Calculated properties

## Mn₂ZrTiO₆ (space group R3), under biaxial strain of +1.5% in the (0001) plane, other dimensions fixed
SevenNet-0 (machine-learned potential) results
energy relative to the unstrained cell: 6.053 meV/atom
mean in-plane stress, positive in tension: 5.201 GPa

## ZrFe₆Si₆ (space group Cmmm), +0.75% [11̄00] uniaxial strain
PBE results
remark: doubtful
lattice constant a: 4.887 Å
lattice constant b: 8.549 Å
lattice constant c: 7.788 Å
density: 6.072 g/cm³
mean distance to the nearest neighbour: 2.425 Å
shortest distance from Fe to its first shell of neighbours: 2.401 Å

## TaSn₄S₁₀ (space group P3̄m1), +0.8% [11̄00] uniaxial strain
r²SCAN results
density of states within about 0.4 eV of the Fermi level: 0.163 states/eV per atom

## RbKAl₂Cl₈ (space group Cmmm)
rVV10 results
remark: without LO-TO splitting
top optical phonon: 381 cm⁻¹